crystal  symmetry  system  method  magnetization M [μ_B/atom]
TiCo2Ni  P4/mmm  on the lattice of FeCo2Ni  optB88-vdW  0.33
monoclinic CrMn2Te3  C2/m  -  DFT-HSE06  0.17
Li7Mn4RhO12  C2  -  rSCAN  0.58
Co2Si  Pnma  -  DFT-r2SCAN  0.49
rhombohedral GdGaAl2O6  R3  on the lattice of InGaAl2O6  DFT-PBE  0.70
layered Li2MnO3  C2/m  at 6 GPa  DFT (LDA)  0.00
rhombohedral FeNiHf2O6  R3  +4.5% biaxial strain in the (0001) plane  DFT-PBEsol  0.60
tetragonal vanadium(IV) oxide (VO2)  I4_1/amd  -  DFT-PBE  0.33